Simulation summary

Y3Ir2Ge3 [Cmcm, no. 63] was studied in r2SCAN, where its reflectance at 450 nm equals 44 %, its reflectance at 550 nm equals 40 %, its reflectance at 633 nm equals 45 % and its reflectance at 650 nm equals 46 %.

Within r2SCAN, Na2Li2ZrSe4 [C2/m, no. 12] is found to have a VB1–VB2 splitting of 0.00 eV.

Within r2SCAN, HfZrZn6 [P-6m2] is found to have a ratio of absorption cross-section to particle volume for a small sphere suspended in water at wavelengths of 400 to 700 nm of 16 μm²/μm³ and a ratio of absorption cross-section to particle volume for a small sphere suspended in water at wavelengths of 700 to 1350 nm of 5.1 μm²/μm³.

Within r2SCAN, inverse spinel Mg2TiO4 [Imma] is found to have a conduction-band effective mass along b of 0.87 m_0, an effective electron mass in the a direction of 2.3 m_0 and a c-axis electron effective mass of 14 m_0.

Within r2SCAN, BaAuInSn2 [Imm2, no. 44] is found to have a mean interband ε″ (800–2500 nm) of 27.

Rh5IrAl6 [Cmmm, no. 65] was studied in r2SCAN, where its formation energy from the elements equals -1.1 eV/atom.

V4Rh4Pd5 [I4/m] was studied in r2SCAN, where its local magnetic moment on V equals 0.95 μB and its local magnetic moment on Rh equals -0.21 μB.

Within HSE06, Sr2AgWO6 [C2/m, no. 12] is found to have a max abs(m) in Ag atomic spheres of 0.50 μB.

Within r2SCAN, Hf3ZnN [Cmcm, no. 63] is found to have a bare conduction-electron plasma energy E_p of 3.90 eV, a minimum unscreened ħω_p over polarizations of 2.66 eV, a lowest bulk plasmon energy of 16.91 eV, a solar-weighted absorptance of an optically thick sample of 49 %, a T_vis of a 10 nm film of 26 % and a hyperbolic window width of 0.00 eV.

Within r2SCAN, Sr5Si2As [I4/mcm] is found to have an average Bader volume per Sr atom of 22.9 Å^3, an average Bader volume per Si atom of 40.2 Å^3 and an average Bader volume per As atom of 50.5 Å^3.

Within r2SCAN+U, RbCoF3 [Cmcm, no. 63] is found to have a formation energy from the elements of -2.7 eV/atom.

Within r2SCAN+U, BaCu2(PO4)2·H2O [P212121, no. 19] is found to have a per-atom electron population of the occupied Ba(5p) states of 6.0, a normalized first moment of the occupied Ba 5p projected density of states about the VBM of -10.24 eV, a per-atom electron population of the occupied Cu(3d) states of 9.2, a normalized first moment of the occupied Cu 3d projected density of states about the VBM of -3.26 eV, a per-atom electron population of the occupied H(1s) states of 0.4 and a normalized first moment of the occupied H 1s projected density of states about the VBM of -7.33 eV.

Mg6AgIn [P-6m2, no. 187] was studied in r2SCAN, where its reflectance at 450 nm equals 83 %, its reflectance at 550 nm equals 83 %, its reflectance at 633 nm equals 82 % and its reflectance at 650 nm equals 81 %.

Within r2SCAN+rVV10, C14H9Cu2N5S2 [P-1, no. 2] is found to have a formation energy from the elements of 0.0 eV/atom.

Within r2SCAN, Zr3TaGa2 [Fmm2, no. 42] is found to have a C11 of 240 GPa, a C12 of 90.0 GPa, a C13 of 85.4 GPa, a C22 of 222 GPa, a C23 of 70.0 GPa and a C33 of 234 GPa.

Within r2SCAN, Ca2Au3Ga4Sn [P-4m2, no. 115] is found to have a hyperbolic window width of 0.00 eV and a mean interband ε″ (800–2500 nm) of 35.

Within r2SCAN+rVV10, Cu3O2(AsF6) [C2/m, no. 12] is found to have an As–F nearest-neighbor distance of 1.74 angstrom and a Cu–O nearest-neighbor distance of 1.76 angstrom.

Within r2SCAN, SrCu2SiP [I4mm, no. 107] is found to have a ρλ along the worst axis of 20.5 ×10⁻¹⁶ Ω m².

Within r2SCAN+rVV10, CdInPSe [R3m, no. 160] is found to have a pressure coefficient of the band gap dE_g/dP of 69.2 meV/GPa, a calculated band-gap deformation potential dE_g/d ln V of -4.28 eV, a calculated derivative of the smallest direct gap with respect to ln V of -4.28 eV and a bulk modulus of 61.9 GPa.

WCoSi [Pnma, no. 62] was studied in r2SCAN, where its atomic volume equals 12 Å3/atom.

Within r2SCAN, YNi4Zn [F-43m] is found to have a bulk elastic modulus of 151 GPa.

La2MgGe2 [P4/mbm, no. 127] was studied in r2SCAN, where its bulk elastic modulus equals 64 GPa.

ErB2C2 [P4/mbm, no. 127] was studied in r2SCAN, where its bare conduction-electron plasma energy E_p equals 5.34 eV, its lowest bulk plasmon energy equals 1.71 eV, its transparency bandwidth above the plasmon resonance equals 0.00 eV, its solar-weighted absorptance of an optically thick sample equals 46 %, its T_vis of a 10 nm film equals 65 % and its hyperbolic window width equals 0.17 eV.

Cu2ZnSI2 [Cmc21, no. 36] was studied in r2SCAN+rVV10, where its per-atom electron population of the occupied Cu(3d) states equals 9.8, its normalized first moment of the occupied Cu 3d projected density of states about the VBM equals -1.71 eV, its per-atom electron population of the occupied Zn(3d) states equals 10, its normalized first moment of the occupied Zn 3d projected density of states about the VBM equals -7.49 eV, its per-atom electron population of the occupied S(3p) states equals 5.1 and its normalized first moment of the occupied S 3p projected density of states about the VBM equals -4.02 eV.

Within r2SCAN, Ba2SrCaO4 [P2/m] is found to have an electric field gradient (EFG) V_zz at strontium nuclei of 4.72 ×10²¹ V/m², a Sr-site field-gradient asymmetry parameter of 0.39, a Sr quadrupolar coupling constant C_Q (absolute value) of 34.8 MHz, a position of the highest-frequency peak in the strontium NQR spectrum of 5.73 MHz, an electric field gradient (EFG) V_zz at calcium nuclei of 1.32 ×10²¹ V/m² and a Ca-site field-gradient asymmetry parameter of 0.08.

AgCuIn2Se4 [I-4] was studied in r2SCAN+rVV10, where its K/μ equals 3.48, its longitudinal sound velocity equals 3.78 km s⁻¹, its shear-wave speed c_s equals 1.72 km s⁻¹, its mean sound velocity v_m equals 1.94 km s⁻¹, its Debye temperature equals 195 K and its minimum lattice contribution to the thermal conductivity equals 0.46 W m⁻¹ K⁻¹.

Within r2SCAN, Cu2Au3Zn2 [C2/m] is found to have a Re(ε) at 633 nm of -17 and an imaginary part of the dielectric function at 633 nm of 9.7.

Within r2SCAN, Rh3PtB2 [Pm, no. 6] is found to have a ρλ along the worst axis of 13.6 ×10⁻¹⁶ Ω m².

Sr3Ag2O5 [Immm] was studied in r2SCAN, where its bare conduction-electron plasma energy E_p equals 2.92 eV, its minimum unscreened ħω_p over polarizations equals 0.43 eV, its lowest bulk plasmon energy equals 2.37 eV, its interband transition threshold equals 2.21 eV, its transparency bandwidth above the plasmon resonance equals 0.00 eV and its solar-weighted absorptance of an optically thick sample equals 66 %.

Within r2SCAN, MgPd3Au2 [Cmmm] is found to have an imaginary part of the interband dielectric function at 3 eV of 12 and an imaginary part of the interband dielectric function at 5 eV of 5.3.

Within HSE06, Y4IrTeSe2 [P2/m, no. 10] is found to have a max abs(m) in Y atomic spheres of 0.13 μB.

ScGeSe [P4/nmm] was studied in r2SCAN, where its ratio of absorption cross-section to particle volume for a small sphere suspended in water at wavelengths of 400 to 700 nm equals 15 μm²/μm³ and its ratio of absorption cross-section to particle volume for a small sphere suspended in water at wavelengths of 700 to 1350 nm equals 5.4 μm²/μm³.